Calculated properties

When an unsupported 3-cation-layer (001) slab cleaved from ferroelectric o-ZrO$_{2}$ (Pca21) (polar axis ∥ c, H$_{2}$O adsorbed on both sides (2 per side per 27 Å² cell), the positive side losing 1 H⁺ per cell to the negative side) is calculated with LDA on r2SCAN+rVV10 geometries (remark: not checked against measurements; sensitive to the arrangement of H), the vacuum level on the side the polarization points toward minus that on the opposite side is 0.31 eV.
When the gas-phase dissociative ionization e⁻ + AlMe2(StBu) → AlMe2⁺ + StBu + 2 e⁻ is calculated with r2SCAN-D4//ωB97X-D3(BJ) (remark: not checked against measurements), the minimum energy thermochemically required for the reaction at 0 K is 10.08 eV.
When the surface reaction H$_{2}$(ad) → 2 H(ad) on Ir(111) with coadsorbed acetylacetonate (acac) at 3.1 nm⁻² (1.61 nm² cell, acac: acetylacetonate) is calculated with RPBE//rev-vdW-DF2 (remark: an adsorbed state may be short-lived; only a state on top of the layer, and a chemisorbed one may have been missed; it may split as it lands; the layer has a lower arrangement that the search missed; the search may have missed a lower arrangement of the layer; no saddle, as the path falls straight to the products), the peak energy of the proposed reaction pathway with respect to the adsorbed reactant is 0.19 eV.
When Ge-Si bond breaking by OH⁻(aq) in SiGe modeled as a Ge(OH)$_{3}$-SiH$_{3}$ cluster (associative pathway, 3 additional explicit waters, etchant concentration 1 mol/L) is calculated with PBE0-D3(BJ)/SMD//B3LYP-D4 (remark: this method missed its lab check; the change with temperature is unreliable; ωB97M-V's barriers for Ge and SiGe are far above those from measured etch rates), the log₁₀(k$_{TST}$/s⁻¹) per bond (80 °C, [etchant] = 1 M) is -0.3.